First-principles data

Calculations on Th2RuIr3Si4 (P-4m2) with r2SCAN meta-GGA yield a Ru quadrupolar coupling magnitude of 48.6 MHz and a highest NQR transition frequency for Ru of 14.6 MHz.
With r2SCAN meta-GGA, we obtain for LaCo4B (P6/mmm) a La 5d partial density of states at the Fermi level per eV per La atom of 0.31, a La 4f partial density of states at the Fermi level per eV per La atom of 0.060, a Co 3d partial density of states at the Fermi level per eV per Co atom of 0.63 and a B 2p partial density of states at the Fermi level per eV per B atom of 0.19.